Computed values

CH3CH(CH3)OH* → CH3C(CH3)OH* + H* on Rh(111) precovered with 6.0 Cl/nm², surface cell area 1.01 nm² | rev-vdW-DF2 (remark: this method missed its lab check on clean surfaces' barriers; the barrier may be too high, as the path starts above the reactants' lowest state; the barrier may be too low, as DFT didn't follow the whole path) | forward barrier Ea,fwd, referenced to the adsorbed reactant: 1.02 eV